Task: estimate the SevenNet-l3i5 (machine-learned potential) result for intermetallic CoAuPb4 in I422.
Answer: lowest zone-center optical phonon frequency (negative if imaginary) -55.59 cm-1

Q: What does rSCAN give for rock-salt lead monoselenide (001) (6.2 Å slab)?
A: The ionization energy is 4.6 eV.

Q: What does PBE+D3(BJ) give for α-quartz germanium oxide (0001) in P3_221 (7.6 Å slab)?
A: The electron affinity χ is 5.5 eV.

Task: estimate the DFT-HSE06 result for F substituting for O (site 4 of 4) in CuGaW2O8 in P2 (1 in 16) (remark: doubtful).
Answer: calculated largest gap near EF 1.244 eV

Task: estimate the DFT (LDA) result for a Sb atom occupying a Se lattice site in β-indium(II) selenide (substitution level 1/16) (remark: doubtful: the moment doesn't fit the electron count, so bands are partly filled on this k-mesh).
Answer: net magnetic moment of the simulation cell (spin only) 0.556 μB and max. atomic spin moment ms 0.050 μB

Task: estimate the DFT (LDA) result for a sheet of 2H-niobium(IV) sulfide (layer number N = 1).
Answer: density of states within about 0.2 eV of the Fermi energy 0.921 states/eV per atom

Q: What does DFT (LDA) give for Co2GeSi (001) in P2_1 (13.4 Å slab)?
A: The workfunction is 4.8 eV.

Q: What does revPBE+D3(BJ) give for neutral Ag on the Cu site in AgCu3O2 (silver copper oxide) in R-3m (24-atom supercell, elemental reference states) (remark: doubtful: it includes the strain energy of another functional's geometry)?
A: The formation enthalpy is 0.4 eV.